Calculated properties

Co₃NiCu₃ (112̄0) (space group R3m), 6.2 Å thick film by DFT (PBEsol) => electronic density of states near the Fermi level (within about 0.2 eV) 1.057 states/eV per atom, spin polarization near EF -64.33 %, largest local magnetic moment (spin contribution) 1.869 μ_B
LaMn₂GeSi (1 0 0) (space group I4mm), 4.0 Å thick film by DFT (PBEsol) => net spin moment 1.0 μB per atom